DFT results

With r2SCAN, we obtain for an In dopant on a Ga site in MgAu2Ga (P63/mmc, #194) (1 of 8 replaced) a unit-cell parameter a of 4.412 angstrom, a length of lattice vector c of 8.688 angstrom, an average nearest-neighbor distance at the 6-coordinate dopant site of 2.757 angstrom and a volumetric strain based on volume per atom of 1.327 %.
With PBEsol, we obtain for Ge substituting for Si in FeSi2 (P4/mmm) (1 in 16) a unit-cell parameter a of 2.684 angstrom, a length of lattice vector c of 5.120 angstrom, an average nearest-neighbor distance at the 5-coordinate dopant site of 2.401 angstrom and a volumetric strain based on volume per atom of 0.852 %.
Calculations on ScZnIn2 (Cmcm) with r2SCAN+rVV10 yield a formation energy from the elements of -0.35 eV/atom.
With PBEsol, we obtain for a (11-20)-oriented surface of AcCuTeO6 (P312, #149) (10.4 Å thick layer) a net magnetization of 0.11 μ_B/atom.
Calculations on Pd5AuCu4 (Amm2, #38) with r2SCAN+D3(BJ) (remark: doubtful: the cell and its end members may not have kept one structure) yield a formation energy referenced to the I4/mmm phases of Au3Cu2 and Pd3Cu2 of -33.48 meV per atom.
With r2SCAN, we obtain for a neutral vacancy on the Si sublattice (site 6 of 6) in ordered Sn0.1Ge0.3Si0.6 (Cm, #8) (cell size N_atoms = 30) (remark: doubtful: the moment doesn't fit the electron count, so bands are partly filled on this k-mesh) a net spin magnetization integrated over the cell of 0.667 Bohr magnetons and a largest local spin magnetic moment μ_spin of 0.096 Bohr magnetons.
Calculations on a (110)-oriented surface of AgSn (I4/m, #87) (7.5 Å thick layer) with HSE06 yield an electron work function of 4.25 eV.
With r2SCAN, we obtain for a neutral vacancy on the Cu sublattice (8-fold site) in MgCu5 (P6/mmm, #191) (cell size N_atoms = 36) a density of states within about 0.4 eV of the Fermi energy of 0.331 states/eV per atom.
Calculations on Zn substituting for Ga (site 3 of 3) in Ga5Al2As7 (Imm2) (1 in 10) with HSE06 yield a computed largest energy gap near the Fermi level of 1.583 eV and a computed electronic gap between occupied and empty levels of 0.000 eV.
With PET-OMAD-S (machine-learned potential), we obtain for Pd5PtB4 (C2, #5) a G_VRH of 74.36 GPa, a VRH Young's modulus of 200.2 GPa, a highest zone-center phonon frequency of the computed cell of 605.5 cm-1, a formation energy referenced to the R-3c phases of Pt3B2 and Pd3B2 of -5.841 meV per atom, a Hill-averaged Poisson ratio of 0.346 and a vL (polycrystal) of 5.374 km s⁻¹.
Calculations on a (100)-oriented surface of PtAl3 (Pnma, #62) (13.7 Å thick layer) with MACE-MPA-0 (machine-learned potential) yield a surface formation energy of 1.44 J m⁻².
With MACE-MPA-0 (machine-learned potential), we obtain for AgCu3 (P4/nmm, #129) a volume per atom of 13.6 Å³ per atom.
With r2SCAN+D3(BJ)-ATM+SOC, we obtain for ordered Sc0.75In0.25N (Pmmn, #59) a volume per atom of 11.6 Å³ per atom.
With LDA, we obtain for BaIrGe (P4/nmm) (remark: doubtful: it includes the strain energy of another functional's geometry) a formation energy from the elements of -0.55 eV/atom.
With r2SCAN-L, we obtain for a Zn dopant on a Ta site in wolframite-type gallium tantalate (1 of 4 replaced) (remark: doubtful: it includes the strain energy of another functional's geometry) a substitution energy of 10.72 eV.
With r2SCAN+D3(BJ)-ATM, we obtain for a (110)-oriented surface of Rh3Cu7 (C2/m, #12) (10.5 Å thick layer) a density of states within about 0.2 eV of the Fermi energy of 0.955 states/eV per atom.